Mg3Pt2Sn2 [R-3m]
functional: HSE06 hybrid DFT
remark: without LO-TO splitting
top zone-centre optical mode: 321 1/cm

ScPt<sub>2</sub>Co [P4/mmm, tetragonal]
functional: vdW-DF2
electronic density of states near the Fermi level (within about 0.2 eV): 0.905 states/eV per atom
average Fermi velocity: 2.645 10⁵ m/s
DOS spin polarization near E<sub>F</sub>: -70.83 %
largest on-site spin moment: 1.532 Bohr magnetons

Si<sub>2</sub>C<sub>3</sub> [Imma, orthorhombic], +2.4% (010) biaxial strain, out-of-plane dimension fixed
functional: optB88-vdW
remark: doubtful: the k-mesh, or the interpolation on it, may be too coarse
electronic density of states near the Fermi level (within about 0.2 eV): 0.227 states/eV per atom

CsSbTe2 [R3m]
functional: DFT (PBEsol)
volumetric mass density: 5.538 g/cm^3
avg. NN distance r<sub>NN</sub>: 3.248 angstrom
cell parameter a: 4.474 angstrom
c lattice constant: 26.46 angstrom
mean Cs-site bond distance (CN = 6): 3.758 angstrom

Ru<sub>7</sub>Si<sub>2</sub>O<sub>12</sub> [C2/c, monoclinic]
functional: HSE06 hybrid DFT
volume per atom: 10 Å³ per atom

Sr<sub>6</sub>CTeCl<sub>6</sub> [P4/mmm, tetragonal]
functional: r²SCAN0
remark: doubtful
calculated VBM–CBM gap: 0.5 eV

SiO2 [P6322], -0.8% uniaxial strain along [0001]
functional: DFT (PBEsol)
strain energy: 0.708 meV/atom
uniaxial stress σ (positive in tension): -1.709 GPa

BaIrPtO6 [P312]
functional: r2SCAN meta-GGA
volume per atom: 15 Å³ per atom

Sr<sub>2</sub>PbTiO<sub>6</sub> [P4mm, tetragonal]
functional: MACE-MPA-0 (machine-learned potential)
remark: doubtful: it relaxed to a cell whose proportions differ from the given one's by over 8%
formation energy: -2.5 eV atom⁻¹

LuTi<sub>3</sub>N<sub>4</sub> [P6<sub>3</sub>/mmc, hexagonal]
functional: MACE-MPA-0 (machine-learned potential)
wavenumber of the lowest-lying optical phonon at the Brillouin zone centre (negative if imaginary): 67.33 1/cm

Nb<sub>2</sub>Co<sub>3</sub>Zn<sub>2</sub> [R-3m, rhombohedral], ferromagnetic
functional: HISS
total magnetic moment per atom: 0.1 μ_B/atom

NiTiO<sub>3</sub> [R-3, rhombohedral]
functional: rigid-ion Morse (force field)
volume per atom: 11 Å³ per atom